DFT results

compound  case  method  remark  work function of the surface without the monolayer [eV]
(111) face of bare iridium  ordered monolayer of the phosphonic acid C18H39O3P (R-PO(OH)2 → RPO3H* + ½ H2, R = octadecyl), surface density 4.49 molecules per nm², 2 in each cell  rev-vdW-DF2  not checked against measurements  5.79